Simulation summary

Q: What does r2SCAN+rVV10 give for P-3m1 Ag2F(01-11) on F-43m ScPdSb(110) (remark: this method failed a lab check: work of separation)?
A: The interfacial work of separation is 2.36 J m-2.

Q: What does r2SCAN+rVV10 give for the tetragonal zirconium silicon sulfide (001)/cubic ScPt (110) interface?
A: The interfacial work of separation is 1.37 J m-2, the d_min (film–substrate) is 2.46 Å and the contact potential difference (CPD) is 1.15 eV.

Q: What does r2SCAN+rVV10 give for the orthorhombic dicobalt silicide (100)/orthorhombic strontium zinc oxide (100) interface (remark: this method failed a lab check: work of separation)?
A: The interfacial work of separation is 1.71 J m-2.

Q: What does r2SCAN+rVV10 give for the hexagonal molybdenum disulfide (0001)/cubic strontium titanate (100) interface?
A: The interfacial work of separation is 0.49 J m-2, the d_min (film–substrate) is 2.83 Å and the dipole potential step across the interface is -0.17 eV.